Simulation summary

MnAl12 [Im-3], Si substituting for Mn, 1 in 4 / r²SCAN / density of states within about 0.4 eV of the Fermi level: 0.375 states/eV per atom
Zr3TiPt4Pd8 [I4/mmm] / HSE06 (remark: doubtful: the average over energy may be far from the value at the Fermi level itself, and can even change the other way) / density of states within about 0.4 eV of the Fermi level: 0.329 states/eV per atom
Ga2Cu2Y [I4/mmm] / r²SCAN / density of states within about 0.4 eV of the Fermi level: 0.449 states/eV per atom
fcc NpH2 / PBEsol+SOC (remark: not the ground state) / density of states within about 0.4 eV of the Fermi level: 1.404 states/eV per atom / largest spin moment on one atom: 3.127 μB / largest orbital moment on one atom, in size: 2.879 μB
Y4C2Te [P21/m], selenium atom occupying a tellurium lattice site (Se(Te)), substituted fraction x = 1/4 / PBEsol / density of states within about 0.4 eV of the Fermi level: 0.526 states/eV per atom
In9Y2Mg [P4/mmm], neutral yttrium-on-indium antisite defect (Y(In)) (site 1 of 4), 24 atoms/cell / PBEsol / density of states within about 0.4 eV of the Fermi level: 0.496 states/eV per atom
Rh2LaCa [P4/mmm] / LDA / density of states within about 0.4 eV of the Fermi level: 0.450 states/eV per atom
V2AlC MAX phase [P63/mmc], Li substituting for Al, 1 in 8 / r²SCAN / density of states within about 0.4 eV of the Fermi level: 0.551 states/eV per atom
PtAs [P-3m1] / r2SCAN+SOC / density of states within about 0.4 eV of the Fermi level: 0.387 states/eV per atom
WTaSSe3 [Cm], scandium atom occupying a tantalum lattice site (Sc(Ta)) (next to 1 S and 5 Se), substituted fraction x = 1/4 / rVV10 / density of states within about 0.4 eV of the Fermi level: 0.299 states/eV per atom
GaCu2AuTe4 [I-42m], neutral interstitial gold (Au(i)), 32 atoms/cell / r²SCAN / density of states within about 0.4 eV of the Fermi level: 0.464 states/eV per atom
Hf2BN [Cmcm], neutral Hf vacancy (7-fold site), 32-atom cell / MVS / density of states within about 0.4 eV of the Fermi level: 0.265 states/eV per atom
AlIn2Sc3 [P4/mmm], cadmium atom occupying an indium lattice site (Cd(In)), substituted fraction x = 1/8 / rev-vdW-DF2 / density of states within about 0.4 eV of the Fermi level: 0.836 states/eV per atom
Nb4Ta4AsP7 [Cm], molybdenum atom occupying a tantalum lattice site (Mo(Ta)) (site 2 of 4), substituted fraction x = 1/8 / r2SCAN-L / density of states within about 0.4 eV of the Fermi level: 0.271 states/eV per atom
Nb3Ir [Pm-3n], Rh substituting for Nb, 1 in 24 / PBEsol / density of states within about 0.4 eV of the Fermi level: 0.787 states/eV per atom
GaScMg [Pnma] / BEEF-vdW / density of states within about 0.4 eV of the Fermi level: 0.616 states/eV per atom
AlY3N [Pm-3m], gallium atom occupying an aluminum lattice site (Ga(Al)), substituted fraction x = 1/7 / optPBE-vdW / density of states within about 0.4 eV of the Fermi level: 0.396 states/eV per atom
Cr4ZrHf [F-43m], neutral chromium-on-hafnium antisite defect (Cr(Hf)), 24 atoms/cell / MS2 / density of states within about 0.4 eV of the Fermi level: 0.814 states/eV per atom / spin polarisation near the Fermi level: 9.30 % / net spin moment of the cell: 0.118 μB / largest spin moment on one atom: 2.723 μB
Cu2HfSi2 [I4/mmm], lead atom occupying a silicon lattice site (Pb(Si)), substituted fraction x = 1/10 / AM05 / density of states within about 0.4 eV of the Fermi level: 0.292 states/eV per atom
AlAu2Zr [Fm-3m] / r²SCAN / density of states within about 0.4 eV of the Fermi level: 0.314 states/eV per atom
Al8Cu3Ru [Pm-3m], neutral aluminum-on-copper antisite defect (Al(Cu)), 24 atoms/cell / r²SCAN / density of states within about 0.4 eV of the Fermi level: 0.372 states/eV per atom
Sn3CuZn3SiP8 [C2] / r²SCAN / density of states within about 0.4 eV of the Fermi level: 0.229 states/eV per atom / energy of mixing from Zn4Sn3SiP8 and Cu4Sn3SiP8 in the C2 structure: 7.311 meV/atom
TiPtAl5 [P4/mmm] / PBEsol / density of states within about 0.4 eV of the Fermi level: 0.496 states/eV per atom
Zn3RuZr2 [R-3m], neutral zirconium-on-ruthenium antisite defect (Zr(Ru)), 24 atoms/cell / TM / density of states within about 0.4 eV of the Fermi level: 0.847 states/eV per atom